Simulation summary

rev-vdW-DF2 run on RuO_ads → Ru_ads + O_ads on the (10-15) surface of ruthenium finished: length of the breaking Ru-O bond in the transition state = 2.85 angstrom, TS imaginary mode frequency with a frozen slab (absolute value) = 199 cm^-1, net Bader charge of the adsorbate at the transition state = -0.83 e, ZPE(TS) − ZPE(reactant state) = -0.02 eV